| Compound | Symmetry | Case | Method | Density of states within about 0.2 eV of the Fermi level [states/eV per atom] | Mean Fermi velocity [10⁵ m/s] |
|---|---|---|---|---|---|
| cubic CuAgRhTa | F-43m, No. 216 | in the TaRhCoCu lattice | DFT (r2SCAN) | 0.799 | 2.960 |